Computed values

DD-RSH-CAM run on brannerite-type ZnV2O6 in C2/m, substitutional Mo on the vanadium site (remark: further charges may be stable) finished: donor level (+/0) below Ec = 1.84 eV
r²SCAN run on Ba6AgIn in I4/mmm finished: main component Vzz of the EFG tensor at Ag = 2.40 ×10²¹ V/m², ηQ(Ag) = 0.00, main component Vzz of the EFG tensor at In = 3.34 ×10²¹ V/m², ηQ(In) = 0.00, size of the In NMR quadrupolar coupling CQ = 62.3 MHz, In NQR frequency ν_NQR (highest line) = 10.4 MHz
r²SCAN+SOC run on Y2Ru3Al in R-3m finished: orbital moment of Ru for c-axis magnetisation = 0.051 μB, orbital moment of Al for c-axis magnetisation = 0.001 μB, m_orb(Y) for M ∥ a = -0.008 μB, m_orb(Ru) for M ∥ a = 0.051 μB, m_orb(Al) for M ∥ a = -0.004 μB
r²SCAN run on Y4ZnTe in Pnma finished: main component Vzz of the EFG tensor at Zn = -2.59 ×10²¹ V/m², ηQ(Zn) = 0.91, size of the Zn NMR quadrupolar coupling CQ = 7.65 MHz, Zn NQR frequency ν_NQR (highest line) = 2.05 MHz, main component Vzz of the EFG tensor at Te = -8.75 ×10²¹ V/m², ηQ(Te) = 0.58
r²SCAN run on Au3SbS3 in R3c finished: main component Vzz of the EFG tensor at Au = -48.0 ×10²¹ V/m², ηQ(Au) = 0.24, size of the Au NMR quadrupolar coupling CQ = 635 MHz, Au NQR frequency ν_NQR (highest line) = 320 MHz
r²SCAN+rVV10 run on Ta5N6(0001) [P63/mcm] on top of La2Si2O7(001) [P21/c] finished: potential step due to the interface dipole = -1.75 eV
r²SCAN+SOC run on PdF4 in Fdd2 (remark: The undoped crystal's own electrons and holes change the coefficient by 10 μV/K or more up to 10¹⁹ per cm³ at 900 K, and the second set's often at heavier doping and lower temperature too. Those values hang on the gap, and on giving electrons and holes the same relaxation time. r2SCAN usually makes a gap too narrow. HSE06 gives these bands a gap of 2.97 eV; The holes are so heavy that they may hop rather than move in bands, which the calculation assumes) finished: S_undoped(600 K) with DOS scattering = -173 μV K⁻¹
r²SCAN+rVV10 run on Nb2IrSe6 in C2/m finished: main component Vzz of the EFG tensor at Ir = 8.32 ×10²¹ V/m², ηQ(Ir) = 0.57, size of the Ir NMR quadrupolar coupling CQ = 164 MHz, Ir NQR frequency ν_NQR (highest line) = 86.5 MHz
HSE06+SOC run on Mg2Al2Te2Se3 in P-3m1, hole-type charge carriers finished: maximum PF/τ at 600 K = 18 ×10¹⁰ W/(m K² s)
r²SCAN+rVV10 run on SrYAuTeSe2 in Cmcm, 197Au Mössbauer spectroscopy finished: quadrupolar splitting for Au = 1.00 mm/s, main component Vzz of the EFG tensor at Au = 9.15 ×10²¹ V/m², ηQ(Au) = 0.42
r²SCAN run on SrCuNpS3 in Cmcm finished: barycentre of the filled part of the S 3p band referenced to the valence band edge Ev = -3.91 eV
r²SCAN+rVV10 run on SrHgPaCl6 in P-31c finished: main component Vzz of the EFG tensor at Hg = 0.99 ×10²¹ V/m², ηQ(Hg) = 0.00